compound; space group; method; DOS near E_F (about ±0.2 eV) [states/eV per atom]; average v_F [10⁵ m/s]
Co1 Ti3; Immm; r2SCAN; 1.086; 2.546